DFT results

[BEEF-vdW] orthorhombic GaZr₃O (Cmcm, orthorhombic), neutral Ga-on-Zr antisite (15-fold site), 30-atom cell, from the pure elements (remark: doubtful: it includes the strain energy of another functional's geometry): ΔE_f = 1.17 eV
[DFT-PBEsol] monoclinic Pb₂CN₂Cl₂ (C2/m, monoclinic): mean atomic volume = 20.8 Å³ per atom
[HSE12s] YS, film, in (001) orientation,, about 11 Å thick, with Gd for the outermost Y: calculated bandgap = 0.00 eV
[DFT-PBEsol] triclinic ZnInBr₃ (P1, triclinic), substitutional Au on the Zn site (site 1 of 2), 1 in 6: calculated largest spacing between adjacent energy levels near the Fermi level = 2.286 eV, calculated HOMO-LUMO energy gap ΔE_HL = 0.000 eV
[DFT (r2SCAN)] MgGeO₃, film, in (110) orientation,, about 8 Å thick, with S for the outermost O: VBM depth below vacuum = 6.15 eV
[r2SCAN+D3(BJ)] Ti5IrGa2 (I4/mmm), (100) surface, 11.3 Å film: work function = 4.58 eV
[DFT (LDA)] monoclinic GaAl₅In₂Se₄S₄ (Cm, monoclinic) (remark: doubtful): electron effective mass = 0.50 m0
[r2SCAN+D3(BJ)-ATM] rhombohedral Al₂ZnPdSc₄ (R3̄m, rhombohedral), neutral Al-site vacancy, 32-atom cell, from the pure elements: ΔE_f = 1.56 eV